Simulation summary

1. orthorhombic SbAl4PAs4 (Imm2), at 2 GPa: r2SCAN calculated VBM–CBM gap 0.00 eV
2. rhombohedral In2Ga2BN5 (R3m): r2SCAN volume 12.0 A^3/atom
3. monoclinic Ga4NP2As (Cm), ε_[001] = -3%, uniaxial: SOGGA volume 17.7 A^3/atom
4. orthorhombic Y8Te3Se (Amm2): r2SCAN K0 63 GPa
5. tetragonal CsAuSe2 (P4/mbm), at 0.5 GPa: HSE06 volume 32.6 A^3/atom
6. hexagonal WNi7 (P-6m2): RPA@r2SCAN enthalpy of formation 0.03 eV per atom
7. monoclinic HfNiGe (P21/m): PBEsol volume 14.8 A^3/atom
8. monoclinic TaVSi6C8 (Pm): r2SCAN magnetic moment per atom 0.07 μB per atom
9. Fr4K2ICl5 (P-3m1): HSE06 volume 43.6 A^3/atom
10. monoclinic Sc2In2Al3As7 (Cm): HSE06 calculated VBM–CBM gap 0.00 eV
11. orthorhombic CuCd2GaTe4 (Pmn21): PET-OMat-S (machine-learned potential) volume 32.0 A^3/atom
12. tetragonal Ti5Ru3 (P4/mmm), +0.8% equibiaxial strain in (100): r2SCAN volume 15.1 A^3/atom
13. tetragonal Pd2InSn (P4/mmm): HSE06 enthalpy of formation -0.42 eV per atom
14. tetragonal KAlSe2 (I4/mcm), -1.2% equibiaxial strain in (001): HLE17 hole conductivity effective mass (directional harmonic mean) 1.488 mₑ, median energy of optical excitations 6.980 eV
15. trigonal CoPt2Cu2 (P-3m1): PBEsol magnetic moment per atom 0.44 μB per atom
16. UAgCu4 (F-43m): HISS (remark: not the ground state) N(E) within ~0.2 eV of EF 0.727 states/eV per atom, spin polarization near the Fermi level 46.68 %, maximum local spin moment 1.859 μ_B
17. monoclinic SrSn5Te6 (C2/m): HSE06 electron effective mass m* 0.14 mₑ
18. Zr4CrS4 (I4/m): MACE-MPA-0 (machine-learned potential) volume 19.2 A^3/atom
19. Al3GaP4S12Se4 (P1), -0.5% biaxial strain in the (001) plane: HSE06 calculated direct band gap 3.218 eV
20. monoclinic Zn2CrO4 (C2/c), lattice fixed to that of Zn2WO4: PBEsol+DMFT largest persistent d-electron local moment in the paramagnet 1.844 μ_B, max. instantaneous d moment 2.208 μ_B
21. rhombohedral SrLu2HfO6 (R-3), lattice fixed to that of SrLa2HfO6: PBEsol hole conductivity effective mass (directional harmonic mean) 1.373 mₑ, arithmetic mean of the Voigt and Reuss shear moduli 56.53 GPa, VRH Young's modulus 139.1 GPa, single-crystal elastic constant C11 196.1 GPa, single-crystal elastic constant C12 59.38 GPa
22. ScRuSn5 (P4/mmm): LAK N(E) within ~0.2 eV of EF 0.468 states/eV per atom
23. monoclinic Ir2O2BrCl3 (C2): rev-vdW-DF2 enthalpy of formation -0.57 eV per atom
24. monoclinic Al3GaO4 (C2), -1% equibiaxial strain in (001): PBEsol (remark: doubtful) electron effective mass m* 0.85 mₑ